DFT results

We ran DFT-HSE06 on ordered PbZnS0.5Se1.5 [R3m] and found that its computed band gap is 1.03 eV.
We ran revTPSS on the Pt-Cu-Al compound Pt2Cu3Al3 [P-62m] and found that its heat of formation is -0.49 eV per atom.
We ran r²SCAN50+SOC on SnPbZn2SeTe3 [Pm] (on the lattice of SnPbCd2SeTe3) and found that its computed Eg (direct) is 2.550 eV.
We ran DFT (LDA) on yttrium indium sulfide (Y3InS6) [R3] and found that its minimum optical phonon frequency ω_min at the Γ point (imaginary modes negative) is 73.38 cm⁻¹.
We ran r²SCAN+SOC on YNi2Si2 [I4/mmm] and found that its DOS near EF (about ±0.2 eV) is 0.585 states/eV per atom.
We ran DFT-r2SCAN on K4H4TeSSe2 [Cm] and found that its harmonic average of the effective mass of holes over crystal directions is 0.962 m_0.
When the Nb-Pd compound Nb2Pd [P4/nmm] is calculated with vdW-DF-cx, the volume is 16.6 Å³ per atom.
When hafnium niobium nitride (HfNbN2) [P-6m2] (3 + 3 superlattice) is calculated with DFT-PBEsol, the DOS near EF (about ±0.4 eV) is 0.309 states/eV per atom.
When BaRh2GeAs [I4mm] (+1.5% biaxial strain in the (001) plane) is calculated with MACE-MPA-0 (machine-learned potential), the minimum optical phonon frequency ω_min at the Γ point (imaginary modes negative) is 64.48 cm⁻¹.
When MnCd3O4 [Pmmm] is calculated with DFT-HSE06 (remark: not the ground state), the volume is 12.5 Å³ per atom.
When CuTaO3 [R-3c] is calculated with LDA+U (remark: doubtful), the harmonic average of the effective mass of holes over crystal directions is 2.650 m_0.
We ran DFT-HSE06 on Na2Li4AsSb [Pmm2] and found that its computed band gap is 1.16 eV.
When La3CuSiSe7 [P6_3] is calculated with DFT-PBEsol, the volume is 24.6 Å³ per atom.
When Sn4SiS4Se6 [P3m1] is calculated with PET-OMAD-S+D3(BJ) (machine-learned potential), the heat of formation is -0.43 eV per atom.
When half-Heusler TiPdGe is calculated with PET-OMat-S (machine-learned potential), the minimum optical phonon frequency ω_min at the Γ point (imaginary modes negative) is 202.7 cm⁻¹.
We ran DFT-PBEsol on sodium silver copper telluride (Na2AgCuTe2) [P-6m2] and found that its bulk modulus B0 is 33 GPa.
In the lab, unstrained Zr3N4 (phase not stated) shows a band gap of 2.2 eV (approximate value). When zirconium(IV) nitride [R-3m] (+1.6% biaxial strain in the (0001) plane) is calculated with mBJ, the computed band gap is 1.55 eV.
We ran DFT-r2SCAN on Cd3SeTe2 [Imm2] (remark: without LO-TO splitting) and found that its highest-frequency Γ mode without LO–TO splitting is 176 cm⁻¹.
We ran DFT-r2SCAN on ordered Hg0.5Zn0.5BeSSe [Cmm2] and found that its heat of formation is -0.75 eV per atom.
When SrCdAsI [R-3m] (-2% biaxial strain in the (0001) plane) is calculated with r²SCAN+D3(BJ) (remark: without LO-TO splitting), the highest-frequency Γ mode without LO–TO splitting is 190 cm⁻¹.
When Si7C [Pmm2] (+2.4% uniaxial strain along [010], other dimensions held) is calculated with DFT-PBEsol, the computed band gap is 0.00 eV.
We ran DFT-HSE06 on MgCu2GeTe4 [I-42m] (+1.5% biaxial strain in the (001) plane) and found that its computed band gap is 0.92 eV.
When unstrained BaMoO4 (scheelite, I41/a) is measured, the optical gap is 4.5 eV (powder, ball-milled 5 h at 500 rpm, crystallite size 24 nm, UV-Vis absorption). When scheelite-type BaMoO4 [I41/a] (+1.5% biaxial strain in the (001) plane) is calculated with DFT-PBEsol, the computed band gap is 4.01 eV.
When the V-Mo-Cr compound V2MoCr [Fm-3m] (+1.5% uniaxial strain along [110]) is calculated with DFT-HSE06 (remark: without LO-TO splitting), the highest-frequency Γ mode without LO–TO splitting is 328 cm⁻¹.
We ran MACE-MPA-0 (machine-learned potential) on ordered Si0.5Ge0.375Sn0.125 [Cm] (remark: without LO-TO splitting) and found that its highest-frequency Γ mode without LO–TO splitting is 416 cm⁻¹.
As measured, BiAlO3 (R3c) has a static permittivity of 94.2 (rhombohedral, ceramic, 298 K). We ran DFT-PBEsol on rhombohedral BiAlO3 [R3c] and found that its static relative permittivity is 54.0.
We ran GAM on chalcopyrite CdGeAs2 [I-42d] (-1.5% uniaxial strain along [110]) and found that its minimum optical phonon frequency ω_min at the Γ point (imaginary modes negative) is 46.92 cm⁻¹.
We ran DFT-HSE06 on SrPtP2 [P2/m] (on the lattice of SrPtAs2) (remark: without LO-TO splitting) and found that its highest-frequency Γ mode without LO–TO splitting is 346 cm⁻¹.
We ran DFT-PBEsol on TiW3S6Te2 [P3m1] and found that its DOS near EF (about ±0.4 eV) is 0.172 states/eV per atom.
We ran DFT-PBEsol on calcium gold phosphide (CaAu4P2) [R-3m] (remark: without LO-TO splitting) and found that its highest-frequency Γ mode without LO–TO splitting is 210 cm⁻¹.
When the Sc-Ti-Rh compound Sc2TiRh3 [Cmmm] is calculated with rev-vdW-DF2, the DOS near EF (about ±0.2 eV) is 0.760 states/eV per atom.
When AgSiSb [R3m] is calculated with DFT-PBEsol, the bulk modulus B0 is 48 GPa.